PBE0-D3(BJ) run on gas-phase reaction Sc(N(CH3)2)3 → Sc(CH3NCH2)(N(CH3)2) + HN(CH3)2 (remark: not checked against measurements) finished: reaction enthalpy at 298 K = 245.1 kJ/mol, reaction entropy at 298 K and 1 bar = 174 J/(mol K)
LC-ωPBE-D3(BJ)/SMD//B3LYP-D4 run on breaking of the Si-N bond by OH⁻(aq) in SiN_x modeled as the cluster Si(NH2)F2-NHSiH3, 3 further explicit waters, etchant at 1 mol/L, associative path (remark: this method missed its lab check) finished: Gibbs energy of the reactant complex relative to the separated reactants (25 °C) = 35.2 kJ/mol, Gibbs energy of the first transition state relative to the separated reactants (Si-O forms and H transfer, 25 °C) = 50.4 kJ/mol, Gibbs energy of the first intermediate relative to the separated reactants (adduct, 25 °C) = -38.2 kJ/mol, Gibbs energy of the second transition state relative to the separated reactants (H transfer, 25 °C) = 7.8 kJ/mol, Gibbs energy of the second intermediate relative to the separated reactants (adduct, 25 °C) = 8.5 kJ/mol, Gibbs energy of the third transition state relative to the separated reactants (Si-N breaks and H transfer, 25 °C) = 10.5 kJ/mol
PBEsol ΔSCF on r2SCAN+rVV10 geometries run on bare a-InGaZnO4 surface, surface Zn atom (bonded to 3 O, and to N of the adsorbate; 1.5 Å below the adsorbate-free surface's top heavy atom) beside intact adsorbed Zr(NMe2)4, coverage 0.86 per nm² (remark: its lab check passed, but had no case like this; one small patch, and a learned potential made the glass; partly dissociated, with a bond stretched by over 18%) finished: core-level Zn 2p3/2 binding-energy shift (relative to the substrate's own line) = 0.28 eV
rev-vdW-DF2 run on NiCp2 adsorbed on Ni/Si-terminated NiSi(111) precovered with 1.3 (Cp) per nm², 1.54 nm² cell (remark: this method missed its lab check on clean surfaces) finished: adsorption energy (negative if bound) = -1.53 eV, change in adsorption energy from the clean surface (positive if weaker) = 0.37 eV
r2SCAN with half a core hole run on non-crystalline In-Zn oxide of metal composition In:Zn = 1:3, O atom (of a hydroxyl; neighbours Zn at 2.05 Å (which has 4 O), Zn at 2.09 Å (4 O), Zn at 2.13 Å (5 O); H at 0.968 Å; 0.97 Å from the defect) at interstitial H (charge +1; as a hydroxyl; nearest metals Zn at 2.3 Å, Zn at 2.4 Å, Zn at 2.5 Å, Zn at 2.6 Å and Zn at 2.7 Å), 1 eV broadening, energy scale calibrated to ZnO's measured peak (remark: such values missed their lab check; a learned potential made the glass) finished: onset of the O K-edge absorption (where the cross-section reaches 0.25 Mb) = 533.42 eV, centroid of the O K-edge absorption (over 528 to 548 eV) = 540.09 eV, peak energy of the O K-edge absorption (1st of 2 peaks) = 535.4 eV, peak energy of the O K-edge absorption (2nd of 2 peaks) = 538.8 eV
HSE06 run on Nb on Hf's site in free-standing monolayer 1T-HfS2 (remark: such values missed their lab check) finished: transition level above valence band (-1/-2) = 2.46 eV, transition level below conduction band (-1/-2) = -0.28 eV, transition level relative to the vacuum level (-1/-2) = -4.59 eV
a collision-limit estimate on PBE0-D3(BJ) with Lindemann falloff run on the gas-phase reaction CH3CH2CHCH2 → CH3CHCHCH2 + H (remark: not checked against measurements) finished: log10 of an upper bound on the rate constant in s⁻¹ (300 °C, in 100 Pa of N2) = -13.1
harmonic transition-state theory on RPBE//rev-vdW-DF2 run on SiCl* dissociation to Cl* and Si* on δ-Ni2Si(100) with Ni termination (indexed with b < a < c) (remark: the surface itself rearranges; the saddle is mainly another motion than the bond's breaking) finished: log10 of the backward rate constant in s⁻¹ (300 °C, per site at unit coverages) = 8.5